DFT results

orthorhombic In$_2$AsSb [Pmc2$_1$] | r²SCAN | bulk elastic modulus: 50 GPa